{"compound": "C2 Ge1 Hf4 Si1(11-20)", "space_group": "P-6m2", "system": "d_slab = 6.5 Å", "method": "HSE03", "remark": "doubtful: the cell's symmetry or starting geometry may have kept it from a lower structure", "WF [eV]": 3.31}
{"compound": "Sb2 Te3", "space_group": "P-3m1", "system": "nanosheet, 3 layers thick", "method": "HISS", "electron affinity (EA) [eV]": 4.21}
{"compound": "CsLaTe2", "space_group": "R-3m", "system": "(11-20) surface, 9.4 Å film", "method": "HSEsol", "calculated E_gap [eV]": 2.37}
{"compound": "Cl3 Ti1", "space_group": "C2/c", "system": "neutral chlorine monovacancy (VCl) (site 3 of 3), 32-atom supercell", "method": "rMS-RPBEl", "net magnetic moment of the simulation cell (spin only) [Bohr magnetons]": 9, "largest on-site spin moment [Bohr magnetons]": 1.270}
{"compound": "Au1 La1 Y1 Zn1(110)", "space_group": "P4mm", "system": "d_slab = 10.2 Å", "method": "vdW-DF-C09", "N(E) within ~0.2 eV of EF [states/eV per atom]": 0.958}
{"compound": "Mo7 W5", "space_group": "C2/m", "system": "manganese substituting for tungsten (MnW) (next to 6 Mo and 2 W), substituted fraction x = 1/15", "method": "r2SCAN+rVV10", "N(E) within ~0.4 eV of EF [states/eV per atom]": 0.514, "DOS spin polarization near EF [%]": 6.23, "largest on-site spin moment [Bohr magnetons]": 3.338}
{"compound": "Al3 Ga4 N3 P4", "space_group": "Cm", "system": "sulfur substituting for nitrogen (SN) (next to 4 Al), substituted fraction x = 1/9", "method": "HSE06 hybrid DFT", "remark": "doubtful", "net magnetic moment of the simulation cell (spin only) [Bohr magnetons]": 0.500, "largest on-site spin moment [Bohr magnetons]": 0.020}
{"compound": "alpha-USi2(100)", "system": "d_slab = 7.7 Å", "method": "HSEsol", "N(E) within ~0.2 eV of EF [states/eV per atom]": 0.593}